Simulation summary

Gd2Ni8SiGe [Immm]; r2SCAN meta-GGA; energy of mixing from GdNi4Si and GdNi4Ge in the Cmmm structure -0.040 meV/atom; Poisson's ratio (Hill average) 0.305; longitudinal speed of sound in a polycrystal 5.370 km/s; transverse speed of sound in a polycrystal 2.845 km/s; elastic Debye temperature 396.2 K